Calculated properties

DFT-r2SCAN run on ScTiCo6 (Fm-3m), (111) surface finished: surface energy = 2.14 J/m2
DFT-r2SCAN run on spinel zinc indate (No. 227) finished: density = 6.71 g/cm³, energy above competing phases = 33 meV/atom, cohesive energy = 4.28 eV/atom
DFT-r2SCAN run on Sr₂CoSe₄ (No. 14) (remark: the magnetic order is undecided) finished: largest atomic moment = 1.26 μB
DFT-PBEsol run on LaMoN₃ (No. 15) finished: bulk modulus = 90 GPa